First-principles data

HSE06 predicts that tetragonal P42/nmc Hf0.5Zr0.5O2 with Te substituting 12.5% of the cations (unstressed, disorder represented by a single Hf14Zr14Te4O64 quasirandom cell) (remark: not checked against measurements; the tetragonal cell is distorted, and is tetragonal only on average) has a shortest edge of the pseudocubic cell of 5.111 Å, a middle edge of the pseudocubic cell of 5.156 Å and a longest edge of the pseudocubic cell of 5.342 Å.
GGA-PBEsol predicts that t-HfO2:Ce (P42/nmc, Ce/total cations = 12.5%, dopants grouped on neighboring cation sites) (no applied stress or strain, modeled with a Hf28Ce4O64 cell) (remark: the tetragonal cell is distorted, and is tetragonal only on average) has a shortest edge of the pseudocubic cell of 5.099 Å, a middle edge of the pseudocubic cell of 5.099 Å and a longest edge of the pseudocubic cell of 5.224 Å.
HSE06 gives monoclinic P21/c HfO2 co-doped with Sc (3.12%) and Ta (3.12%) on the cation sublattice (unstressed, disorder represented by a single Hf30ScTaO64 quasirandom cell) (remark: not checked against measurements) a shortest edge of the pseudocubic cell of 5.121 Å, a middle edge of the pseudocubic cell of 5.168 Å and a longest edge of the pseudocubic cell of 5.298 Å.
GGA-PBEsol predicts that P21/c ZrO2 with 6.25% of the cations replaced by Gd, charge-balanced by O vacancies at 1.56% site concentration (coherent with the (001) plane of the polar phase at 0% biaxial strain, in its own most stable orientation, one SQS supercell (Zr30Gd2O63)) (remark: not checked against measurements) has a shortest edge of the pseudocubic cell of 5.077 Å, a middle edge of the pseudocubic cell of 5.262 Å and a longest edge of the pseudocubic cell of 5.323 Å.
r²SCAN predicts that P21/c Hf0.5Zr0.5O2 with 18.8% of the cations replaced by La, charge-balanced by O vacancies at 4.69% site concentration (unstressed, disorder represented by a single Hf13Zr13La6O61 quasirandom cell) (remark: not checked against measurements) has a shortest edge of the pseudocubic cell of 5.253 Å, a middle edge of the pseudocubic cell of 5.278 Å and a longest edge of the pseudocubic cell of 5.408 Å.
r2SCAN+rVV10 predicts that t-Hf0.5Zr0.5O2 (P42/nmc) with 3.12% N on the anion sites and 1.56% compensating O vacancies (per O site) (unstressed, disorder represented by a single Hf16Zr16O61N2 quasirandom cell) (remark: not checked against measurements) has a shortest edge of the pseudocubic cell of 5.070 Å, a middle edge of the pseudocubic cell of 5.075 Å and a longest edge of the pseudocubic cell of 5.168 Å.
r²SCAN predicts that polar o-HfO2 with 3.12% of the cations replaced by Mg and 1.56% of the O sites left vacant as compensation (coherent with the (111) plane of the polar phase at 0% biaxial strain, in its own most stable orientation, one SQS supercell (Hf31MgO63)) (remark: not checked against measurements) has a shortest edge of the pseudocubic cell of 5.033 Å, a middle edge of the pseudocubic cell of 5.068 Å and a longest edge of the pseudocubic cell of 5.241 Å.
r²SCAN predicts that t-phase HfO2 (P42/nmc) with 18.8% Nd (cation-site basis) and 4.69% compensating O vacancies (O-site basis) (unstressed, disorder represented by a single Hf26Nd6O61 quasirandom cell) (remark: not checked against measurements; the tetragonal cell is distorted, and is tetragonal only on average; nearer to cubic than to tetragonal) has a shortest edge of the pseudocubic cell of 5.162 Å, a middle edge of the pseudocubic cell of 5.173 Å and a longest edge of the pseudocubic cell of 5.197 Å.